Computed values

Q: What does HSE06 give for a defect pair of an In atom occupying a Ga lattice site and a Ga monovacancy in wurtzite gallium nitride [P6₃mc, No. 186] (charge 0, spin 3/2, about Cs symmetry, nucleus: Ga with 4 N at 1.92 to 1.94 Å, 1.94 Å from the atom with the most spin, mean of 2 alike) (remark: the isotropic part lacks core polarization)?
A: The smallest-magnitude principal value of the ⁶⁹Ga hyperfine tensor is -32.9 MHz, the intermediate-magnitude principal value of the ⁶⁹Ga hyperfine tensor is -33.1 MHz and the ⁶⁹Ga A-tensor eigenvalue of largest magnitude is -33.9 MHz.